TlYSiS₄ (P2₁2₁2₁, No. 19) by r2SCAN+rVV10 → field gradient Vzz (Tl) 7.54 ×10²¹ V/m², field gradient's asymmetry (Tl) 0.23, field gradient Vzz (Y) -3.57 ×10²¹ V/m², field gradient's asymmetry (Y) 0.97, field gradient Vzz (Si) -1.12 ×10²¹ V/m², field gradient's asymmetry (Si) 0.61
intermetallic Ba₃Zn₂Sn₃ (Cmcm, No. 63) by r2SCAN → states at Fermi level with spin-orbit coupling 0.51 per eV per atom
Ba₂LaFeO₆ (barium lanthanum iron oxide) (Fm3̄m, No. 225) by r2SCAN+U → largest spin moment within a sphere 2.80 μB
intermetallic TaVW (Imma, No. 74) by r2SCAN → states at the Fermi level per eV per atom of its element (Ta 5d) 0.28, states at the Fermi level per eV per atom of its element (V 3d) 0.62, states at the Fermi level per eV per atom of its element (W 5d) 0.29
Cu₂TiS₃ (copper titanium sulfide) (Cc, No. 9) by HSE06 → computed band gap 1.36 eV
C₁₂H₁₀MnN₄O₁₀ (C2/c, No. 15) by HSE06 → computed least direct gap 2.85 eV
Co5Pt (P-62m) by r2SCAN → mean interband ε2 from 800 to 2500 nm 36
intermetallic TiWFe₄ (F4̄3m, No. 216) by r2SCAN → reflectance (450 nm) 57 %, reflectance (550 nm) 61 %, reflectance (633 nm) 61 %, reflectance (650 nm) 60 %
TlAg₂CuF₈ (thallium silver copper fluoride) (I4̄, No. 82) by r2SCAN → nearest neighbours (Cu–F) 1.89 Å, nearest neighbours (Ag–F) 2.13 Å, nearest neighbours (Tl–F) 2.21 Å
LaAgZn (Imm2) by r2SCAN → formation energy -0.35 eV per atom
TlPbTiBr₆ (thallium lead titanium bromide) (P1, No. 1) by r2SCAN+U+rVV10 → quadrupole coupling size (Ti) 42.2 MHz, highest NQR line (Ti) 8.99 MHz
SrRhF₆ (strontium rhodium fluoride) (R3̄, No. 148) by r2SCAN → bulk modulus 52 GPa
FeTaNbO₆ (iron tantalum niobium oxide) (P4₂nm, No. 102) by r2SCAN+U → magnetic moment 0.00 μB per atom
Ba2BiSe4 (Pbam) by r2SCAN+rVV10 → reflectance (450 nm) 29 %, reflectance (550 nm) 21 %, reflectance (633 nm) 19 %, reflectance (650 nm) 18 %
SrRh₆Sn₃Si (strontium rhodium tin silicide) (P6̄m2, No. 187) by r2SCAN → states at Fermi level with spin-orbit coupling 0.53 per eV per atom
Rb₂AgU₂S₆ (rubidium silver uranium sulfide) (C2/m, No. 12) by r2SCAN+rVV10 → nearest neighbours (U–S) 2.65 Å, nearest neighbours (Ag–S) 2.78 Å, nearest neighbours (Rb–S) 3.28 Å
intermetallic MgPt₂Ag (P4/mmm, No. 123) by r2SCAN → plasma frequency 6.57 eV, rms Fermi velocity 8.21 ×10⁵ m/s, resistivity times mean free path 10.0 ×10⁻¹⁶ Ω m², lowest plasma frequency 6.11 eV, highest plasma frequency 6.79 eV, resistivity times mean free path along best axis 9.60 ×10⁻¹⁶ Ω m²
Ta3V8Ir (R3m) by r2SCAN → absorption of a small sphere in water (400 to 700 nm) 11 μm²/μm³, absorption of a small sphere in water (700 to 1350 nm) 3.0 μm²/μm³
intermetallic Pr₂Co₂Al (C2/c, No. 15) by r2SCAN (remark: metallic, and in good metals electrons carry most of the heat) → bulk over shear modulus 2.71, longitudinal sound speed 3.79 km/s, transverse sound speed 1.88 km/s, mean sound speed 2.11 km/s, Debye temperature 229 K, minimum lattice thermal conductivity 0.56 W/(m K)
Rh₆ZnP₄ (rhodium zinc phosphide) (P6̄m2, No. 187) by r2SCAN → volume 13.6 Å³ per atom
BaGe2O5 (Cmce) by r2SCAN → electron density of states mass 0.33 m_e, effective density of conduction states at 300 K 4.8e+18 per cm³, distance to the next conduction band 0.54 eV, hole mass 2.6 m_e, hole density of states mass 4.6 m_e, effective density of valence states at 300 K 2.4e+20 per cm³
Tl₃CuF₆ (thallium copper fluoride) (R3̄m, No. 166) by r2SCAN shifted to the HSE06 gap → refractive index at long wavelengths 2.33, electronic permittivity 5.44, refractive index at 589 nm 3.66, birefringence at long wavelengths 0.047, birefringence at 589 nm 2.573, onset of direct absorption at 1 per μm 1.75 eV
C₁₀H₅BrF₆O₃S (P1̄, No. 2) by r2SCAN+rVV10 → volume 11.8 Å³ per atom
Rh₂(SeO₃)₃ (P6₃/m, No. 176) by r2SCAN → gap slope with pressure 28.5 meV/GPa, computed gap slope with log volume -1.11 eV, computed least direct gap slope with log volume -1.16 eV, hydrostatic bulk modulus 38.9 GPa